Within AM05, HfZrO4 (space group P-4m2) (remark: doubtful) is found to have a hole mass (harmonic mean over directions) of 1.222 m_e. Within MGGAC, La2FeHgO6 (space group R-3) is found to have a net magnetic moment of 0.4 μB/atom. Within HSE, AcBi2Li3 (space group P-3m1, trigonal) is found to have a formation energy of -0.9 eV/atom. Ba2O6ScTa (space group P4/mmm, tetragonal) (-0.5% uniaxial strain along [001]) was studied in GGA-PBEsol, where its lattice constant a equals 4.089 Å, its lattice constant c equals 8.237 Å, its density equals 7.194 g/cm³, its mean distance to the nearest neighbour equals 2.161 Å, its shortest distance from O to its first shell of neighbours equals 1.944 Å and its longest distance from O to its first shell of neighbours equals 2.174 Å.